DFT results

Crystal & Space group & Functional & Maximum local moment m$_{max}$ [μ_B] & net magnetization [T] & Energy gain of the FM state over the most stable alternative spin configuration [meV per magnetic atom] \\
\hline
CoSn(PO4)2 & P21/m & r2SCAN+U & 2.60 & 0.00 & -3 \\
Ca$_{4}$Fe$_{2}$O$_{7}$ & #64 & r2SCAN & 3.57 & 0.00 & -307 \\